Calculated properties

A sheet of ZrSn2Se6 (R-3, No. 148) (2 layers) was studied in DFT-LDA, where its ionization potential equals 6.21 eV. The (11-20) surface of CaZnGe (P63/mmc) (8.5 Å film) was studied in r²SCAN+rVV10, where its ionization potential equals 3.68 eV. Within HSE06+D3(BJ), a sheet of ScTaO4 (P2/m) (3 layers) is found to have an ionization potential of 9.07 eV. the (100) CsK2AsO4 surface (I-42m, No. 121) (15.9 Å film) was studied in DFT-LDA, where its ionization potential equals 5.06 eV. the (101) MgS surface (P4_2/mnm, No. 136) (10.5 Å film) was studied in r²SCAN, where its ionization potential equals 6.51 eV. Within GGA-PBEsol, a (11-20) film of Mg2PbS3 (about 8 Å thick (on the ordered crystal's own axes), with Sn for the outermost Pb) is found to have an ionization potential of 5.04 eV. A sheet of AuI (C2/m, No. 12) (1 layer) was studied in r²SCAN+D3(BJ), where its ionization potential equals 5.04 eV. the (001) LaCuO3 surface (P2_1/c, No. 14) (12.5 Å film) was studied in r²SCAN, where its ionization potential equals 4.95 eV.